Computed values

amorphous oxide of In and Zn in the atomic ratio 5:1, O atom (bonded to 4 In at 2.14 to 2.27 Å), defect-free, quenched sample 6 by LAK on r2SCAN geometries (remark: such values missed their lab check; a learned potential made the glass) -> quadrupole coupling C_Q of ¹⁷O 0.95 MHz
a-InGaZnO4 obtained at a quenching rate of 3 K ps⁻¹, O atom (bonded to 1 In and 3 Zn at 1.96 to 2.21 Å), defect-free, quenched sample 6 by r2SCAN with semicore states (remark: such values missed their lab check; a learned potential made the glass) -> quadrupole coupling C_Q of ¹⁷O 3.49 MHz
amorphous oxide of In and Ga in the atomic ratio 1:5, O atom (bonded to 3 Ga; to 4 Ga without the defect; 1.79 Å from the defect) at an O vacancy with one H 2.9 Å away (charge -1; as H on metal; the missing O was bonded to 4 Ga; the metals nearest to the vacant site are Ga at 1.4 Å, Ga at 1.5 Å, Ga at 2.4 Å, Ga at 3.5 Å and Ga at 3.8 Å) by LAK on r2SCAN geometries (remark: such values missed their lab check; a learned potential made the glass; metals trap two of the electrons, and in HSE06 such forms are almost never as stable as charge +1) -> quadrupole coupling C_Q of ¹⁷O 4.33 MHz
amorphous In-Ga-Zn oxide (In:Ga:Zn = 2:3:1), O atom (bonded to 2 Ga and 1 Zn at 1.84 to 2.01 Å), defect-free, quenched sample 3 by r2SCAN with semicore states (remark: such values missed their lab check; a learned potential made the glass) -> quadrupole coupling C_Q of ¹⁷O 4.72 MHz
amorphous In-Ga oxide (In:Ga = 1:2), O atom (bonded to 1 In and 2 Ga; 3.51 Å from the defect) at interstitial H (charge -1; as a hydroxyl; nearest metals Ga at 2.4 Å, Ga at 2.5 Å, Ga at 2.7 Å, Ga at 2.8 Å and In at 3.2 Å) by LAK on r2SCAN geometries (remark: such values missed their lab check; a learned potential made the glass; it may ionize in a larger cell; metals trap two of the electrons, and in HSE06 such forms are almost never as stable as charge +1) -> quadrupole coupling C_Q of ¹⁷O 5.30 MHz
amorphous oxide of In and Zn in the atomic ratio 1:2, O atom (bonded to 4 Zn; 3.42 Å from the defect) at an O vacancy (charge +2; the missing O was bonded to 2 In and 2 Zn; nearest metals In at 2.2 Å, Zn at 2.2 Å, In at 2.3 Å, Zn at 2.8 Å and Zn at 3.4 Å) by LAK on r2SCAN geometries (remark: such values missed their lab check; a learned potential made the glass) -> quadrupole coupling C_Q of ¹⁷O -3.16 MHz
amorphous oxide of In and Zn in the atomic ratio 2:1, O atom (bonded to 3 In and 1 Zn; 3.40 Å from the defect) at interstitial H (charge -1; as a hydroxyl; nearest metals Zn at 2.3 Å, Zn at 2.4 Å, Zn at 2.7 Å, In at 2.7 Å and In at 3.0 Å) by LAK on r2SCAN geometries (remark: such values missed their lab check; a learned potential made the glass; it may ionize in a larger cell; metals trap two of the electrons, and in HSE06 such forms are almost never as stable as charge +1) -> quadrupole coupling C_Q of ¹⁷O -1.38 MHz
amorphous-phase In2O3, O atom (bonded to 4 In at 2.09 to 2.41 Å), defect-free, quenched sample 5 by r2SCAN with semicore states (remark: such values missed their lab check; a learned potential made the glass) -> quadrupole coupling C_Q of ¹⁷O -3.02 MHz
amorphous oxide of Ga and Zn in the atomic ratio 5:1, O atom (bonded to 2 Ga and 1 Zn at 1.80 to 1.93 Å), defect-free, quenched sample 6 by r2SCAN with semicore states (remark: such values missed their lab check; a learned potential made the glass) -> quadrupole coupling C_Q of ¹⁷O 4.91 MHz
amorphous oxide of In and Zn in the atomic ratio 1:3, O atom (bonded to 1 In and 3 Zn; 3.49 Å from the defect) at interstitial H (charge -1; as H on metal; nearest metals Zn at 1.6 Å, Zn at 1.7 Å, In at 3.0 Å, Zn at 3.0 Å and In at 3.1 Å) by r2SCAN (remark: such values missed their lab check; a learned potential made the glass; the structure isn't a minimum in HSE06; usually not the lowest form at this charge) -> quadrupole coupling C_Q of ¹⁷O 3.05 MHz, field-gradient asymmetry η 0.59
amorphous oxide of Ga and Zn in the atomic ratio 2:1, O atom (bonded to 3 Ga; 2.44 Å from the defect) at an O vacancy (charge 0; the missing O was bonded to 2 Ga and 1 Zn; nearest metals Ga at 1.4 Å, Zn at 1.7 Å, Ga at 1.8 Å, Zn at 3.3 Å and Ga at 3.5 Å) by HSE06 on r2SCAN geometries (remark: such values missed their lab check; a learned potential made the glass) -> quadrupole coupling C_Q of ¹⁷O -5.45 MHz
amorphous In-Zn oxide (In:Zn = 1:5), O atom (bonded to 4 Zn at 1.99 to 2.05 Å), defect-free, quenched sample 4 by r2SCAN with semicore states (remark: such values missed their lab check; a learned potential made the glass; the sign means little, as η is near 1) -> quadrupole coupling C_Q of ¹⁷O -1.42 MHz
amorphous oxide of Ga and Zn in the atomic ratio 1:5, O atom (bonded to 4 Zn; to 5 Zn without the defect; 1.88 Å from the defect) at interstitial H (charge -1; as a hydroxyl; nearest metals Zn at 2.5 Å, Zn at 2.6 Å, Zn at 2.7 Å, Zn at 2.8 Å and Zn at 2.9 Å) by r2SCAN (remark: such values missed their lab check; a learned potential made the glass; metals trap two of the electrons, and in HSE06 such forms are almost never as stable as charge +1; includes a lasting rearrangement of the glass) -> quadrupole coupling C_Q of ¹⁷O 3.87 MHz, field-gradient asymmetry η 0.69
amorphous InGaZnO_x (In/Ga/Zn molar ratio 1/1/4), O atom (bonded to 1 In and 3 Zn at 1.98 to 2.16 Å), defect-free, quenched sample 6 by LAK on r2SCAN geometries (remark: such values missed their lab check; a learned potential made the glass) -> quadrupole coupling C_Q of ¹⁷O -1.86 MHz
amorphous oxide of In and Zn in the atomic ratio 1:1, O atom (bonded to 4 In at 2.09 to 2.29 Å), defect-free, quenched sample 5 by r2SCAN with semicore states (remark: such values missed their lab check; a learned potential made the glass; the sign means little, as η is near 1) -> quadrupole coupling C_Q of ¹⁷O -2.71 MHz
amorphous oxide of In and Ga in the atomic ratio 3:1, O atom (bonded to 3 In and 1 Ga; 2.90 Å from the defect) at interstitial H (charge -1; as a hydroxyl; nearest metals Ga at 2.3 Å, Ga at 2.4 Å, In at 2.8 Å, In at 3.0 Å and In at 3.1 Å) by LAK on r2SCAN geometries (remark: such values missed their lab check; a learned potential made the glass; it may ionize in a larger cell; metals trap two of the electrons, and in HSE06 such forms are almost never as stable as charge +1) -> quadrupole coupling C_Q of ¹⁷O 2.29 MHz
amorphous InGaZnO_x (In/Ga/Zn molar ratio 4/1/1), O atom (neighbours Ga at 1.85 Å (which has 5 O), In at 2.17 Å (6 O), In at 2.23 Å (7 O), Zn at 2.46 Å (5 O); 2.44 Å from the defect) at interstitial H (charge -1; as H on metal; nearest metals Zn at 1.6 Å, In at 1.9 Å, Ga at 2.8 Å, In at 2.9 Å and Ga at 3.0 Å) by LAK on r2SCAN geometries (remark: such values missed their lab check; a learned potential made the glass; usually not the lowest form at this charge; includes a lasting rearrangement of the glass) -> quadrupole coupling C_Q of ¹⁷O 3.40 MHz, field-gradient asymmetry η 0.16
amorphous InGaZnO_x (In/Ga/Zn molar ratio 2/1/3), O atom (bonded to 1 In and 3 Zn; 2.49 Å from the defect) at an O vacancy holding two H (charge 0; as two H on metals; the missing O was bonded to 3 In and 1 Zn; nearest metals In at 2.0 Å, Zn at 2.3 Å, In at 2.5 Å, In at 2.5 Å and Zn at 2.6 Å) by LAK on r2SCAN geometries (remark: such values missed their lab check; a learned potential made the glass) -> quadrupole coupling C_Q of ¹⁷O -2.83 MHz
amorphous oxide of Ga and Zn in the atomic ratio 1:1, O atom (neighbours Ga at 1.90 Å (which has 4 O), Zn at 1.95 Å (5 O), Zn at 1.96 Å (4 O); 2.51 Å from the defect) at interstitial H (charge -1; as H on metal; nearest metals Zn at 1.6 Å, Ga at 1.8 Å, Zn at 2.4 Å, Ga at 3.0 Å and Zn at 3.1 Å) by LAK on r2SCAN geometries (remark: such values missed their lab check; a learned potential made the glass; usually not the lowest form at this charge) -> quadrupole coupling C_Q of ¹⁷O 4.10 MHz, field-gradient asymmetry η 0.22
amorphous InGaZnO_x (In/Ga/Zn molar ratio 3/2/1), O atom (bonded to 1 In, 1 Ga and 1 Zn; 2.97 Å from the defect) at an O vacancy (charge 0; the missing O was bonded to 2 In, 1 Ga and 1 Zn; nearest metals Zn at 1.5 Å, Ga at 1.7 Å, In at 2.2 Å, In at 2.7 Å and In at 3.2 Å) by LAK on r2SCAN geometries (remark: such values missed their lab check; a learned potential made the glass) -> quadrupole coupling C_Q of ¹⁷O 3.34 MHz
amorphous InGaZnO_x (In/Ga/Zn molar ratio 1/3/6), O atom (bonded to 1 Ga and 3 Zn; 3.12 Å from the defect) at an O vacancy holding one H (charge +1; as H on metal; the missing O was bonded to 4 Zn; nearest metals Zn at 2.0 Å, Zn at 2.0 Å, Zn at 2.9 Å, Zn at 2.9 Å and Zn at 3.3 Å) by LAK on r2SCAN geometries (remark: such values missed their lab check; a learned potential made the glass) -> quadrupole coupling C_Q of ¹⁷O -1.88 MHz
amorphous-phase Ga2O3, O atom (bonded to 2 Ga; to 3 Ga without the defect; 2.72 Å from the defect) at an O vacancy (charge 0; the missing O was bonded to 3 Ga; nearest metals Ga at 1.4 Å, Ga at 1.5 Å, Ga at 2.3 Å, Ga at 3.3 Å and Ga at 3.3 Å) by HSE06 on r2SCAN geometries (remark: such values missed their lab check; a learned potential made the glass) -> quadrupole coupling C_Q of ¹⁷O 4.31 MHz
amorphous InGaZnO_x (In/Ga/Zn molar ratio 1/4/1), O atom (bonded to 1 In and 2 Ga; 3.26 Å from the defect) at interstitial H (charge -1; as a hydroxyl; nearest metals Ga at 2.4 Å, Zn at 2.4 Å, Ga at 2.5 Å, Ga at 2.5 Å and In at 2.8 Å) by HSE06 on r2SCAN geometries (remark: such values missed their lab check; a learned potential made the glass; metals trap two of the electrons, and in HSE06 such forms are almost never as stable as charge +1) -> quadrupole coupling C_Q of ¹⁷O 4.56 MHz
amorphous oxide of In and Ga in the atomic ratio 2:1, O atom (bonded to 2 In and 1 Ga; 3.87 Å from the defect) at an O vacancy holding one H (charge -1; as H on metal; the missing O was bonded to 2 In and 2 Ga; nearest metals In at 1.9 Å, Ga at 2.1 Å, In at 2.2 Å, Ga at 2.3 Å and Ga at 3.4 Å) by r2SCAN (remark: such values missed their lab check; a learned potential made the glass; it may ionize in a larger cell; metals trap two of the electrons, and in HSE06 such forms are almost never as stable as charge +1; includes a lasting rearrangement of the glass) -> quadrupole coupling C_Q of ¹⁷O 2.21 MHz, field-gradient asymmetry η 0.70